Ag6GeSO8 in #141, +4.5% shear deformation between [100] and [001]; MACE-MPA-0 (machine-learned potential); total energy per atom referenced to zero strain: 2.233 meV atom⁻¹; tangential stress: 1.072 GPa
ordered Sn0.2Ge0.8S0.6Te0.4 in #160, under biaxial strain of +2.4% in the (0001) plane; DFT-LDA; total energy per atom referenced to zero strain: 8.339 meV atom⁻¹; average of the two in-plane principal stresses (tension taken as positive): 2.384 GPa